A substitutional tellurium impurity at the antimony site in Sb2S3 (space group C2/m) (atomic position 4i: 0.01, 0, 0.29) was studied in r2SCAN+rVV10 with HSE06 band edges, where its E(+/-) - E_VBM equals 1.00 eV, its E_CBM - E(+/-) equals 0.76 eV, its E(-/3-) - E_VBM equals 1.24 eV and its E_CBM - E(-/3-) equals 0.52 eV.